Cs2RbInI4 (space group P2/m), neutral Rb-on-Cs antisite (site 2 of 2), 32-atom cell, from the pure elements by r2SCAN+SOC (remark: doubtful: it includes the strain energy of another functional's geometry) -> E_form 0.09 eV
Pd6Ag2Ge (space group P-62m), neutral Ge-on-Ag antisite (Ge_Ag), 27-atom cell, chemical potentials of the pure elements by r²SCAN -> E_form -1.20 eV
Ta2PdSe6 (space group C2/m), neutral Pd-on-Se antisite (Pd_Se) (site 3 of 3), 27-atom cell, chemical potentials of the pure elements by PET-OMat-S (machine-learned potential) (remark: doubtful: it includes the strain energy of another functional's geometry) -> E_form 1.35 eV
Mo4SSe3Te4 (space group P1), neutral Te-site vacancy (V_Te) (site 2 of 4), 24-atom cell, chemical potentials of the pure elements by vdW-DF3-opt1 (remark: doubtful: it includes the strain energy of another functional's geometry) -> E_form 2.33 eV
Zr2TiPdTe8, neutral Ti-on-Zr antisite (Ti_Zr) (site 1 of 2) in a sheet, 36-atom cell, chemical potentials of the pure elements by r²SCAN -> E_form 0.78 eV
Li2MgGeS4 (space group I-4), neutral S-on-Ge antisite, 32-atom cell, from the pure elements by rev-vdW-DF2 (remark: doubtful: it includes the strain energy of another functional's geometry) -> E_form 3.40 eV
Sc3AlN4 (space group P2/m), neutral N-site vacancy (V_N) (site 6 of 6), 32-atom cell, chemical potentials of the pure elements by LAK (remark: doubtful: it includes the strain energy of another functional's geometry) -> E_form 4.46 eV
MoIr5Al4 (space group P4/mmm), neutral Mo vacancy, 40-atom cell, from the pure elements by OFR2 (remark: doubtful: it includes the strain energy of another functional's geometry) -> E_form 3.03 eV
Ga2Al3P3Sb2 (space group Imm2), neutral Ga-on-P antisite (Ga_P) (next to 4 Al), 30-atom cell, chemical potentials of the pure elements by r²SCAN -> E_form 2.90 eV
Ta5W (space group Cmmm), neutral Ta-site vacancy (V_Ta) (next to 12 Ta and 2 W), 24-site supercell, μ_Ta at the Ta-rich limit by HSE (remark: doubtful: it includes the strain energy of another functional's geometry) -> E_form 3.72 eV
Ba3Bi4O12 (space group Im-3), neutral interstitial O (O_i), 38-atom cell, chemical potentials of the pure elements by HSE (remark: doubtful: it includes the strain energy of another functional's geometry) -> E_form 1.76 eV
V3AlC2 (space group P6_3/mmc), neutral vanadium-on-Al antisite, 48-atom cell, chemical potentials of the pure elements by HSE (remark: doubtful: it includes the strain energy of another functional's geometry) -> E_form 0.99 eV
Fe5Co2Ni (space group Pm), neutral Ni-on-Fe antisite (Ni_Fe) (next to 1 Co, 5 Fe and 2 Ni), 32-atom cell, chemical potentials of the pure elements by r²SCAN -> E_form 0.11 eV
BiSF (space group Pnma), neutral H at an interstitial site (H_i), 24-atom cell, chemical potentials of the pure elements by HSE06+D3(BJ) (remark: doubtful: it includes the strain energy of another functional's geometry) -> E_form 1.61 eV
InGa3Al3N7 (space group R3m), neutral N-site vacancy (V_N) (site 4 of 7), 42-atom cell, chemical potentials of the pure elements by GGA-PBEsol -> E_form 4.75 eV
SnSi5C2Ge4 (space group P1), neutral Ge-site vacancy (V_Ge) (site 2 of 4), 24-atom cell, chemical potentials of the pure elements by r²SCAN -> E_form -0.27 eV
Mg2ZnSb2 (space group P3m1), neutral Mg-on-Zn antisite (Mg_Zn), 45-atom cell, chemical potentials of the pure elements by r2SCAN+D3(BJ)+SOC (remark: doubtful: it includes the strain energy of another functional's geometry) -> E_form -0.83 eV
Ba2SrCa (space group F-43m), neutral Ba-on-Ca antisite (Ba_Ca), 32-atom cell, chemical potentials of the pure elements by SG4 -> E_form 0.02 eV
InGa2AlAs4 (space group Pmm2), neutral As-site vacancy (V_As) (next to 2 Al and 2 In), 32-atom cell, chemical potentials of the pure elements by MS-B86bl (remark: doubtful: it includes the strain energy of another functional's geometry) -> E_form 2.83 eV
AuInSn (space group P6_3mc), neutral Au-site vacancy (V_Au), 24-atom cell, chemical potentials of the pure elements by r²SCAN -> E_form 0.61 eV
BaLaPd2Sb2 (space group P-3m1), neutral Pd-on-La antisite (Pd_La), 24-atom cell, chemical potentials of the pure elements by r²SCAN (remark: doubtful: a reported test of magnetic order or of stability may not show what is said of it) -> E_form 4.65 eV
MoGa3 (space group P4_2/mnm), neutral Ga-on-Mo antisite (Ga_Mo), 32-site supercell, μ_Ga at the Ga-rich limit by PET-OMAD-S (machine-learned potential) -> E_form 0.29 eV
YZr3Al8 (space group P3m1), neutral Al-site vacancy (V_Al) (site 2 of 4), 36-atom cell, chemical potentials of the pure elements by WC (remark: doubtful: it includes the strain energy of another functional's geometry) -> E_form 2.55 eV
Hf2Cu3Ga (space group Fmmm), neutral Hf-on-Cu antisite (Hf_Cu) (site 2 of 2), 36-atom cell, chemical potentials of the pure elements by N12 (remark: doubtful: it includes the strain energy of another functional's geometry) -> E_form 0.36 eV